α-cristobalite SiO2(101) surface with 4.9 single silanol groups per nm², band of the antisymmetric deformation of CH3 bonded to N (12 modes per cell) at the reacting site after the step Hf-O-H* + Hf(NMe2)4 → Hf-O-Hf(NMe2)3* + HNMe2 (earlier: HfCl4 binds at O-H and loses Cl as HCl, then H2O replaces the grafted group's Cl with OH, releasing HCl (three times)), 1.6 nm² supercell / r2SCAN+rVV10 (remark: not checked against measurements; the product may have lower forms) / infrared band strength per cell for out-of-plane polarisation: 28 km/mol